Calculated properties

RPBE//rev-vdW-DF2 gives CH3CH2I(ads) → CH2CH2I(ads) + H(ads) on Rh(111) at a CH2CHCH2 precoverage of 3.0 nm⁻² (1.01 nm² surface supercell) (remark: the reactant is unbound in this method, so this means little) a reaction barrier measured from the adsorbed reactant of 1.65 eV.
RPBE//rev-vdW-DF2 gives the reaction AlH2(EtCp)* → AlH(EtCp)* + H* on Al/Co-terminated CoAl(110) (remark: an adsorbate's ring lies on the surface, and has nearly left its metal) a reaction barrier measured from the adsorbed reactant of 0.05 eV.